Na2O (Fd-3m), +2% biaxial strain in the (111) plane by TASK → calculated Eg^dir 2.904 eV
Ta2Mn3Al (P4/mmm) by optB86b-vdW → net spin moment 0.27 μ_B/atom
C3H3IN2O3 (P21/m), at 1.5 GPa by r2SCAN+D3(BJ) → lattice parameter a 6.625 Å, lattice parameter b 6.137 Å, c-axis length 7.133 Å, density 2.888 g/cm^3, mean distance to the closest neighbouring atom 1.287 Å, distance from hydrogen to the closest atom in its first coordination shell 1.082 Å
barium zinc molybdenum oxide (Ba2ZnMoO6) (No. 225) by GGA-PBEsol → volume 13.1 A^3/atom
tetragonal bismuth oxybromide (No. 129) by mTASK → calculated Eg^dir 4.011 eV [observed: smallest direct gap = 3.0 eV (293 K, optical absorption)]
cobalt nickel selenide (Co5NiSe8) (No. 216) by mBEEF (remark: doubtful: it includes the strain energy of another functional's geometry) → formation enthalpy -0.30 eV atom⁻¹
TaZnIn2 intermetallic (No. 123) by optB88-vdW (remark: doubtful: it includes the strain energy of another functional's geometry) → formation enthalpy 0.29 eV atom⁻¹
Zn2Cd3S3Se2 (Imm2) by GGA-PBEsol → volume 23.7 A^3/atom
zirconium niobium germanide (Zr2Nb2Ge3) (No. 12) by HSE → density of electronic states g(E) within roughly 0.2 eV on either side of the Fermi level 0.336 states/eV per atom
mercury magnesium selenide (Hg5Mg2Se7) (No. 166) by r²SCAN → density of electronic states g(E) within roughly 0.4 eV on either side of the Fermi level 0.346 states/eV per atom
H3CdSBr3 (P1) by PET-MAD-S 1.6+D3(BJ) (machine-learned potential) (remark: without LO-TO splitting) → ω_max(Γ) 2264 1/cm
Hg7Se5Te2 (No. 160) by MACE-MPA-0 (machine-learned potential) → volume 32.8 A^3/atom